## FrYO2 (P6_3/mmc), (11-20) face, slab thickness = 7.1 Å
r²SCAN results
IP: 3.1 eV

## elpasolite Rb2NaCrF6, (110) face, slab thickness = 11.9 Å
LDA results
IP: 4.6 eV

## WMoS3Se, sheet
PBEsol results
remark: doubtful
IP: 5.9 eV

## Cd2HgS2Te (Imm2), (100) face, slab thickness = 12.9 Å
HISS results
IP: 6.3 eV

## RbSnCl3 (P2_1/m), (100) face, slab thickness = 16.5 Å
r2SCAN+D3(BJ)-ATM results
IP: 6.1 eV

## Rb2ZrBr6, (111) film, ca. 12 Å thick, in the ordered crystal's own setting, outermost Rb sites occupied by Tl
r²SCAN results
IP: 7.1 eV

## BeZnS2 (Pna21), (100) surface, 12.4 Å film
HISS results
IP: 7.3 eV

## AgInZrTe3 (P2_1/m), (010) face, slab thickness = 8.2 Å
LDA results
IP: 5.2 eV